r²SCAN+rVV10 run on MgCdTeS [P3m1] finished: cell volume per atom = 28.4 A^3/atom
Boltzmann equation in r²SCAN+U run on PbCuAsO4 [P-1] finished: κ_C/(κ_P + κ_C) at T = 300 K (r2SCAN+U phonon BTE) = 10.74 %, κ_lat anisotropy ratio (max/min) at 300 K from BTE calculations using r2SCAN with a Hubbard U correction = 2.18, r2SCAN+U BTE phonon thermal conductivity κ_ph in the direction of poorest heat conduction at 300 K = 1.14 W/(m K), average frequency-normalised phonon broadening at 300 K from r2SCAN+U Boltzmann transport calculations = 2.89 %, average κ_lat (r2SCAN+U, 300 K) = 1.67 W/(m K)
PBEsol run on Hf4RhHg [P4/mmm], (001) surface finished: γ_surf = 1.53 J/m²
r2SCAN run on Zn5Te4S [Imm2] finished: shear elastic modulus = 27 GPa, elastic modulus (E) = 69 GPa